Calculated properties

Formula & Symmetry & System & Theory & Change of the net moment by a vacancy [μB] \\
\hline
BaYCuTe3 & Cmcm & neutral Te vacancy & r2SCAN+rVV10 & 0.00 \\